Calculated properties

According to PET-OMAD-S (machine-learned potential), HfZrV2Re2 (Pmma) (superlattice with 2/2 periodicity) has a volume per atom of 16.4 Å3/atom.

At the PBE level, Fe2MnCoB4 (Pm) (superlattice with 1/1 periodicity) shows a volume per atom of 8.0 Å3/atom.

According to PBEsol, Fe2Ni2Co (P4/m) (superlattice with 1/1 periodicity) has a volume per atom of 10.7 Å3/atom.

At the r²SCAN level, BaCaZrNbO6 (Cm) (1 + 1 superlattice) shows a volume per atom of 13.9 Å3/atom.

At the r²SCAN level, CdZn3Se2Te2 (P3m1) shows a volume per atom of 27.0 Å3/atom.

According to PET-OMAD-S (machine-learned potential), MgPtTlSi (P63mc) has a volume per atom of 21.3 Å3/atom.

According to PBE, YAgSn (P63mc) has a volume per atom of 24.1 Å3/atom.

At the PBEsol level, InAlSb2 (P3m1) shows a volume per atom of 31.9 Å3/atom.